First-principles data

Within LAK on r²SCAN geometries, an O atom (bonded to 2 In and 1 Ga; to 3 In and 1 Ga without the defect; 3.68 Å from the defect) at an O vacancy holding two H (charge +2; as one H on metal and a hydroxyl; the missing O was bonded to 2 In and 1 Ga; nearest metals Ga at 1.9 Å, In at 2.2 Å, In at 2.2 Å, In at 3.4 Å and In at 3.7 Å) in amorphous oxide of In and Ga in the atomic ratio 2:1 (remark: such values missed their lab check; a learned potential made the glass) is found to have an oxygen-17 quadrupolar coupling C_Q of 4.00 MHz.
Within HSE06 on r²SCAN geometries, an O atom (bonded to 2 In and 1 Zn; 3.60 Å from the defect) at interstitial H (charge -1; as a hydroxyl; nearest metals Zn at 2.5 Å, In at 2.8 Å, Zn at 2.9 Å, Zn at 3.1 Å and In at 3.1 Å) in amorphous oxide of In and Zn in the atomic ratio 1:2 (remark: such values missed their lab check; a learned potential made the glass; it may ionize in a larger cell; metals trap two of the electrons, and in HSE06 such forms are almost never as stable as charge +1) is found to have an oxygen-17 quadrupolar coupling C_Q of 5.07 MHz.
An O atom (bonded to 2 Ga and 1 Zn; to 2 Ga and 2 Zn without the defect; 2.76 Å from the defect) at an O vacancy holding two H (charge +2; as one H on metal and a hydroxyl; the missing O was bonded to 2 Ga and 1 Zn; nearest metals Ga at 1.5 Å, Zn at 2.4 Å, Ga at 2.5 Å, Zn at 3.1 Å and Zn at 3.3 Å) in amorphous oxide of Ga and Zn in the atomic ratio 1:1 was studied in LAK on r²SCAN geometries (remark: such values missed their lab check; a learned potential made the glass), where its oxygen-17 quadrupolar coupling C_Q equals 4.33 MHz.
Within LAK on r²SCAN geometries, an O atom (bonded to 2 In, 1 Ga and 1 Zn; 2.27 Å from the defect) at an O vacancy with one H 2.3 Å away (charge -1; as H on metal; the missing O was bonded to 1 In, 2 Ga and 1 Zn; the metals nearest to the vacant site are Ga at 1.6 Å, In at 1.7 Å, Ga at 2.5 Å, Zn at 2.6 Å and In at 3.7 Å) in amorphous indium gallium zinc oxide with an atomic ratio of In:Ga:Zn = 1:2:1 (remark: such values missed their lab check; a learned potential made the glass; metals trap two of the electrons, and in HSE06 such forms are almost never as stable as charge +1) is found to have an oxygen-17 quadrupolar coupling C_Q of -3.56 MHz.
Within HSE06 on r²SCAN geometries, an O atom (bonded to 1 In and 2 Ga; 2.81 Å from the defect) at an O vacancy holding one H (charge -1; as H on metal; the missing O was bonded to 3 Ga; nearest metals Ga at 2.0 Å, Ga at 2.0 Å, Ga at 2.6 Å, In at 3.2 Å and Ga at 3.3 Å) in amorphous oxide of In and Ga in the atomic ratio 1:2 (remark: such values missed their lab check; a learned potential made the glass; metals trap two of the electrons, and in HSE06 such forms are almost never as stable as charge +1) is found to have an oxygen-17 quadrupolar coupling C_Q of 5.90 MHz.
An O atom (bonded to 2 In and 1 Ga; 3.86 Å from the defect) at an O vacancy (charge +2; the missing O was bonded to 3 In and 1 Ga; nearest metals In at 2.1 Å, In at 2.2 Å, In at 2.6 Å, Ga at 2.6 Å and In at 3.6 Å) in amorphous oxide of In and Ga in the atomic ratio 3:1 was studied in r2SCAN meta-GGA (remark: such values missed their lab check; a learned potential made the glass), where its oxygen-17 quadrupolar coupling C_Q equals 5.18 MHz and its quadrupolar asymmetry parameter ηQ equals 0.69.
Within LAK on r²SCAN geometries, an O atom (bonded to 3 Ga at 1.86 to 1.98 Å) in amorphous Ga-Zn oxide (Ga:Zn = 5:1) (defect-free, quenched sample 4) (remark: such values missed their lab check; a learned potential made the glass) is found to have an oxygen-17 quadrupolar coupling C_Q of 5.76 MHz.
Within LAK on r²SCAN geometries, an O atom (bonded to 1 In and 2 Ga; 2.04 Å from the defect) at an O vacancy (charge +2; the missing O was bonded to 2 In and 1 Ga; nearest metals In at 2.1 Å, In at 2.7 Å, Ga at 3.0 Å, Ga at 3.0 Å and Ga at 3.2 Å) in amorphous oxide of In and Ga in the atomic ratio 1:1 (remark: such values missed their lab check; a learned potential made the glass; includes a lasting rearrangement of the glass) is found to have an oxygen-17 quadrupolar coupling C_Q of -4.76 MHz.
Within r²SCAN with semicore states, an O atom (bonded to 1 In, 2 Ga and 1 Zn at 1.89 to 2.53 Å) in amorphous indium gallium zinc oxide with an atomic ratio of In:Ga:Zn = 2:1:3 (pristine structure from quench run 6) (remark: such values missed their lab check; a learned potential made the glass) is found to have an oxygen-17 quadrupolar coupling C_Q of -4.24 MHz.
Within r2SCAN meta-GGA, an O atom (of a hydroxyl; neighbours Zn at 1.99 Å (which has 4 O), Ga at 2.05 Å (6 O), Zn at 2.08 Å (5 O); H at 0.969 Å; 0.97 Å from the defect) at interstitial H (charge +1; as a hydroxyl; nearest metals Zn at 2.3 Å, Ga at 2.5 Å, Zn at 2.5 Å, In at 2.7 Å and Ga at 2.9 Å) in amorphous indium gallium zinc oxide with an atomic ratio of In:Ga:Zn = 2:1:2 (remark: such values missed their lab check; a learned potential made the glass) is found to have an oxygen-17 quadrupolar coupling C_Q of -6.80 MHz and a quadrupolar asymmetry parameter ηQ of 0.68.
An O atom (bonded to 3 Ga; 2.74 Å from the defect) at an O vacancy holding one H (charge -1; as H on metal; the missing O was bonded to 1 In and 2 Ga; nearest metals Ga at 1.6 Å, Ga at 2.0 Å, In at 2.2 Å, Ga at 3.3 Å and Ga at 3.3 Å) in amorphous oxide of In and Ga in the atomic ratio 1:5 was studied in r2SCAN meta-GGA (remark: such values missed their lab check; a learned potential made the glass; metals trap two of the electrons, and in HSE06 such forms are almost never as stable as charge +1), where its oxygen-17 quadrupolar coupling C_Q equals 4.53 MHz and its quadrupolar asymmetry parameter ηQ equals 0.25.
Within HSE06 on r²SCAN geometries, an O atom (bonded to 2 In and 2 Zn; 3.69 Å from the defect) at interstitial H (charge +1; as a hydroxyl; nearest metals Zn at 2.4 Å, In at 2.5 Å, Zn at 2.5 Å, Ga at 2.6 Å and Zn at 2.7 Å) in amorphous indium gallium zinc oxide with an atomic ratio of In:Ga:Zn = 3:2:1 (remark: such values missed their lab check; a learned potential made the glass) is found to have an oxygen-17 quadrupolar coupling C_Q of 2.13 MHz.
Within LAK on r²SCAN geometries, an O atom (bonded to 4 Zn at 1.92 to 2.11 Å) (the higher in coupling of 2 such) in amorphous In-Zn oxide (In:Zn = 1:5) (defect-free, quenched sample 6) (remark: such values missed their lab check; a learned potential made the glass; the sign means little, as η is near 1) is found to have an oxygen-17 quadrupolar coupling C_Q of 2.37 MHz.
An O atom (bonded to 3 In and 1 Zn at 2.07 to 2.21 Å) in amorphous oxide of In and Zn in the atomic ratio 2:1 (pristine structure from quench run 6) was studied in r²SCAN with semicore states (remark: such values missed their lab check; a learned potential made the glass), where its oxygen-17 quadrupolar coupling C_Q equals -2.65 MHz.
Within r²SCAN with semicore states, an O atom (bonded to 2 In and 1 Ga at 1.87 to 2.15 Å) in amorphous In-Ga-Zn oxide (In:Ga:Zn = 1:4:1) (defect-free, quenched sample 5) (remark: such values missed their lab check; a learned potential made the glass) is found to have an oxygen-17 quadrupolar coupling C_Q of 6.93 MHz.
An O atom (bonded to 1 Ga and 3 Zn; 3.99 Å from the defect) at an O vacancy with one H 2.6 Å away (charge -1; as H on metal; the missing O was bonded to 4 Zn; the metals nearest to the vacant site are Zn at 1.5 Å, Zn at 1.6 Å, Zn at 1.8 Å, Zn at 2.1 Å and Zn at 3.5 Å) in amorphous oxide of Ga and Zn in the atomic ratio 1:2 was studied in HSE06 on r²SCAN geometries (remark: such values missed their lab check; a learned potential made the glass; metals trap two of the electrons, and in HSE06 such forms are almost never as stable as charge +1), where its oxygen-17 quadrupolar coupling C_Q equals -2.57 MHz.
An O atom (neighbours In at 2.11 Å (which has 5 O), In at 2.11 Å (5 O), In at 2.12 Å (5 O); 2.59 Å from the defect) at an O vacancy (charge +2; the missing O was bonded to 4 In; nearest metals In at 2.3 Å, In at 2.5 Å, In at 2.6 Å, Zn at 3.2 Å and In at 3.4 Å) in amorphous indium gallium zinc oxide with an atomic ratio of In:Ga:Zn = 4:2:3 was studied in r2SCAN meta-GGA (remark: such values missed their lab check; a learned potential made the glass), where its oxygen-17 quadrupolar coupling C_Q equals 5.60 MHz and its quadrupolar asymmetry parameter ηQ equals 0.37.
An O atom (bonded to 4 In at 2.08 to 2.53 Å) in amorphous In-Zn oxide (In:Zn = 5:1) (defect-free, quenched sample 6) was studied in LAK on r²SCAN geometries (remark: such values missed their lab check; a learned potential made the glass), where its oxygen-17 quadrupolar coupling C_Q equals 2.95 MHz.
An O atom (bonded to 3 In and 1 Ga; 2.96 Å from the defect) at an O vacancy holding one H (charge -1; as H on metal; the missing O was bonded to 2 In and 1 Zn; nearest metals In at 1.8 Å, In at 1.9 Å, Zn at 2.2 Å, Ga at 3.3 Å and Zn at 3.5 Å) in amorphous phase of InGaZnO4 (3 K/ps quench) was studied in HSE06 on r²SCAN geometries (remark: such values missed their lab check; a learned potential made the glass; it may ionize in a larger cell; metals trap two of the electrons, and in HSE06 such forms are almost never as stable as charge +1), where its oxygen-17 quadrupolar coupling C_Q equals -1.94 MHz.
An O atom (bonded to 3 Ga; 3.32 Å from the defect) at interstitial H (charge +1; as a hydroxyl; nearest metals Ga at 2.4 Å, Ga at 2.5 Å, Ga at 2.7 Å, Ga at 3.0 Å and Ga at 3.5 Å) in amorphous form of Ga2O3 was studied in HSE06 on r²SCAN geometries (remark: such values missed their lab check; a learned potential made the glass; includes a lasting rearrangement of the glass), where its oxygen-17 quadrupolar coupling C_Q equals 5.15 MHz.
An O atom (bonded to 2 In and 2 Ga at 1.87 to 2.47 Å) in amorphous In-Ga-Zn oxide (In:Ga:Zn = 2:3:1) (defect-free, quenched sample 8) was studied in r²SCAN with semicore states (remark: such values missed their lab check; a learned potential made the glass), where its oxygen-17 quadrupolar coupling C_Q equals -3.81 MHz.
An O atom (bonded to 3 Ga at 1.80 to 2.04 Å) in amorphous oxide of Ga and Zn in the atomic ratio 2:1 (pristine structure from quench run 6) was studied in LAK on r²SCAN geometries (remark: such values missed their lab check; a learned potential made the glass), where its oxygen-17 quadrupolar coupling C_Q equals 5.55 MHz.
An O atom (bonded to 1 Ga and 2 Zn; 3.19 Å from the defect) at an O vacancy holding one H (charge +1; as H on metal; the missing O was bonded to 1 Ga and 2 Zn; nearest metals Zn at 1.8 Å, Ga at 1.8 Å, Ga at 2.8 Å, Zn at 2.9 Å and Zn at 3.4 Å) in amorphous indium gallium zinc oxide with an atomic ratio of In:Ga:Zn = 1:3:6 was studied in HSE06 on r²SCAN geometries (remark: such values missed their lab check; a learned potential made the glass), where its oxygen-17 quadrupolar coupling C_Q equals 5.27 MHz.
Within HSE06 on r²SCAN geometries, an O atom (bonded to 4 In; 3.86 Å from the defect) at interstitial H (charge -1; as a hydroxyl; nearest metals In at 2.6 Å, In at 2.7 Å, In at 2.7 Å, In at 2.9 Å and In at 2.9 Å) in amorphous form of In2O3 (remark: such values missed their lab check; a learned potential made the glass; metals trap two of the electrons, and in HSE06 such forms are almost never as stable as charge +1; includes a lasting rearrangement of the glass) is found to have an oxygen-17 quadrupolar coupling C_Q of 1.51 MHz.